compound	space group	theory	average distance d<sub>avg</sub> from Cu to the 10 nearest atoms [Å]	average distance d<sub>avg</sub> from Au to the 10 nearest atoms [Å]
Ca<sub>4</sub>Cu<sub>3</sub>AuGa<sub>2</sub>	Cm	r2SCAN	2.896	2.935